Calculations on rhombohedral KNbO3 (R3m) (-3% biaxial strain in the (11-20) plane) with SCAN+rVV10 yield a calculated band-gap energy of 2.4 eV. Calculations on SrTiSb (I4/mmm) with DFT (PBEsol) yield a calculated band-gap energy of 0.0 eV. Calculations on IrIn$_2$ (Fm$\bar{3}$m) with DFT (PBEsol) yield a calculated band-gap energy of 0.0 eV. Calculations on AlTeS (P2$_1$/c) (sheared by +4.5% between the [010] and [001] axes) with HSE06 hybrid DFT yield a calculated band-gap energy of 0.0 eV. With HSE06 hybrid DFT, we obtain for NaTaF6 (R-3m) a calculated band-gap energy of 8.3 eV. Calculations on MnFe$_4$Pt$_3$Pd$_4$ (Pmmm) (sheared by +4.5% between the [100] and [010] axes) with HSE06 hybrid DFT (remark: not the ground state) yield a calculated band-gap energy of 0.0 eV. Calculations on Ba$_4$TiRuO$_8$ (Cmmm) with r2SCAN-L (remark: doubtful: the gap is so narrow that the bands may be crossed or inverted) yield a calculated band-gap energy of 0.1 eV. With rev-vdW-DF2, we obtain for Bi$_2$AsSe$_2$ (C2/m) (external pressure of 2 GPa) a calculated band-gap energy of 0.0 eV. Calculations on Ta3NbO10 (P1) (+1.5% uniaxial strain along [100]) with evGW0@r2SCAN yield a calculated band-gap energy of 4.7 eV. With HSE06+D3, we obtain for C2H4N2O2 (P21/c) (at 1.5 GPa) a calculated band-gap energy of 4.9 eV. With HSE06@PBE, we obtain for B$_2$PAs (P3m1) (biaxial ε$_∥$ = +1.2%, (0001) plane) a calculated band-gap energy of 1.6 eV. Calculations on PdTi$_2$Te$_4$ (C2/m) with HSE06 hybrid DFT yield a calculated band-gap energy of 0.0 eV.